Computed values

DD-r2SCANH predicts that monoclinic Mg2BaSi2O7 [C2/c] (+1% uniaxial strain parallel to [100]) has a calculated VBM–CBM gap of 8.6 eV.
r2SCAN predicts that monoclinic Si5Ge3Sn2 [Cm] has a directional harmonic mean hole mass ⟨1/m_h*⟩⁻¹ of 0.149 m₀.